DFT results

According to HSE06, the (11-20) surface of Mn2SnF6 (P-31m) (8.3 Å film) has a ⟨dNN⟩ of 2.093 Å, a height difference between the highest and lowest nuclei in the film of 7.603 Å and a shortest nearest-neighbor distance of 2.022 Å. At the r2SCAN level, Cu3AsSe4 (I-42m) shows a lattice parameter along the a axis of 5.564 Å and a c-axis lattice parameter of 11.06 Å. When it is measured, a = 5.57, c = 10.957 Å (tetragonal, sphalerite-like). At the HSE06 level, the (100) surface of NbRh2Zn (I4/mmm) (6.1 Å film) shows a DOS near EF (about ±0.2 eV) of 0.773 states/eV per atom. At the HSE06 level, Zn5SeTe4 (I-4m2) shows a calculated bandgap energy of 2.02 eV. According to PBEsol, the (100) surface plane of MgTiO3 (P-1) (15.1 Å film) has an ionization potential of 5.61 eV. At the RS-DDH level, sulfur at the oxygen position in FrHO (Cmc2_1) (25% S) shows a calculated largest eigenvalue gap in the neighborhood of the Fermi level of 3.800 eV and a calculated ε(lowest unoccupied) − ε(highest occupied) of 3.800 eV. According to GW (G₀W₀@r2SCAN), δ-LiAlO2 has a calculated bandgap energy of 9.21 eV. At the r2SCAN level, the (001) surface plane of Au2Al (I4_1/amd) (11.4 Å film) shows a ⟨dNN⟩ of 2.653 Å, a height difference between the highest and lowest nuclei in the film of 8.874 Å and a shortest nearest-neighbor distance of 2.644 Å.